Calculated properties

At the optB86b-vdW level, the titanium niobium boride TiNb3B4 (Cm, monoclinic) (remark: doubtful: it includes the strain energy of another functional's geometry) shows an enthalpy of mixing ΔH_mix from the Cmcm end members NbB and TiB of -13.80 meV per atom.